Simulation summary

HSE12+SOC gives the (11-20) surface of LaAg2Zn (R-3m) (4.6 Å film) an E_vac − EF of 3.54 eV.
PBEsol predicts that a two-dimensional structure of Mn3 Te8 V1 has an E_vac − EF of 4.63 eV.
r2SCAN predicts that the La3 Ni1 Pt2 Sn3 (10-10) surface (#189) (film 13.1 angstroms in thickness) has an E_vac − EF of 2.76 eV.
vdW-DF-C09 predicts that the (001) surface of Ti4VN4 (I4/m) (8.4 Å film) has an E_vac − EF of 2.91 eV.
WC gives the Ga1 Pd1 Sc1 (10-10) surface (#189) (film 18.9 angstroms in thickness) an E_vac − EF of 3.46 eV.
PBEsol gives a (100) film of FeCo4Ge (about 15 Å thick (on the ordered crystal's own axes), with Pt for the outermost Co) an E_vac − EF of 5.19 eV.
r2SCAN+rVV10 gives the Al5 Ni2 Ta1 (100) surface (#139) (film 9.8 angstroms in thickness) an E_vac − EF of 4.57 eV.
PBEsol predicts that the (11-20) surface of WTiSiC3 (P3m1) (7.9 Å film) has an E_vac − EF of 4.23 eV.
vdW-DF3-opt1 predicts that the Ca1 Ir1 Sr2 (010) surface (#62) (film 14.5 angstroms in thickness) (remark: doubtful: the k-mesh, or the interpolation on it, may be too coarse) has an E_vac − EF of 2.65 eV.
PBEsol gives the Ta1 W1 (100) surface (#2) (film 10.5 angstroms in thickness) an E_vac − EF of 4.00 eV.
r2SCAN+rVV10 gives the (100) surface of CaZn2AlSi (I-4m2) (8.0 Å film) an E_vac − EF of 4.09 eV.
TM predicts that the (110) surface of Pd8Sn (I4/mmm) (11.7 Å film) has an E_vac − EF of 4.96 eV.
r2SCAN predicts that the Cu4 Ni1 Pd1 (101) surface (#123) (film 10.2 angstroms in thickness) has an E_vac − EF of 4.63 eV.
PBEsol gives the ThCr2Si2-type RbCo2Se2 (100) surface (#139) (film 7.6 angstroms in thickness) an E_vac − EF of 3.36 eV.
PBEsol gives the Pd2 Ti1 Zr1 (110) surface (#123) (film 8.7 angstroms in thickness) an E_vac − EF of 3.96 eV.
PBEsol gives the Pt4 W1 (110) surface (#87) (film 4.4 angstroms in thickness) an E_vac − EF of 5.39 eV.
r2SCAN predicts that the P2 Ru2 Sc1 (100) surface (#139) (film 6.0 angstroms in thickness) has an E_vac − EF of 4.49 eV.
HSE06 predicts that the C1 Pd2 V2 (10-11) surface (#166) (film 9.8 angstroms in thickness) has an E_vac − EF of 4.23 eV.
HSE06 gives the Hf4 N4 Nb1 (001) surface (#87) (film 9.1 angstroms in thickness) an E_vac − EF of 2.88 eV.
PBEsol gives the Ni5 Pt1 (10-10) surface (#164) (film 8.9 angstroms in thickness) an E_vac − EF of 5.07 eV.
PBEsol predicts that the (100) surface of BaCa (P4/nmm) (14.0 Å film) has an E_vac − EF of 2.55 eV.
vdW-DF-C09 predicts that the Co1 Ir1 La6 (10-10) surface (#148) (film 5.9 angstroms in thickness) has an E_vac − EF of 1.66 eV.
r2SCAN+SOC gives the Ge2 Ir1 Ti2 (101) surface (#128) (film 9.6 angstroms in thickness) an E_vac − EF of 4.59 eV.
HSEsol predicts that the Al2 Rh1 Ru1 (110) surface (#225) (film 4.2 angstroms in thickness) has an E_vac − EF of 4.78 eV.